Ba3Mg6Cu2AgIn3 (space group Fmm2) | PET-OMAD-S (machine-learned potential) (remark: doubtful: it relaxed to a cell whose proportions differ from the given one's by over 8%) | shear modulus (Hill average): 6.54 GPa | Young's modulus (Hill average): 18.49 GPa | highest zone-centre vibration of the computed cell: 212.1 cm⁻¹ | energy of mixing from BaMg2AgIn and BaMg2CuIn in the I4mm structure: -0.037 meV/atom | Poisson's ratio (Hill average): 0.414 | longitudinal speed of sound in a polycrystal: 3.066 km/s